Simulation summary

Within scalar-relativistic r²SCAN, the Li–Na pair (neutral atoms, isolated) (lowest unrestricted SCF solution located) is found to have a net number of unpaired spins (0.6 Å apart) of 0.00, a net number of unpaired spins (0.7 Å apart) of 0.00, a net number of unpaired spins (0.8 Å apart) of 0.00, a net number of unpaired spins (0.9 Å apart) of 0.00, a net number of unpaired spins (1 Å apart) of 0.00 and a net number of unpaired spins (1.1 Å apart) of 0.00.
Within scalar-relativistic r²SCAN, the Mg–V pair (neutral atoms, isolated) (lowest unrestricted SCF solution located) is found to have a net number of unpaired spins (0.45 Å apart) of 1, a net number of unpaired spins (0.5 Å apart) of 1, a net number of unpaired spins (0.6 Å apart) of 1, a net number of unpaired spins (0.7 Å apart) of 1, a net number of unpaired spins (0.8 Å apart) of 1 and a net number of unpaired spins (0.9 Å apart) of 3.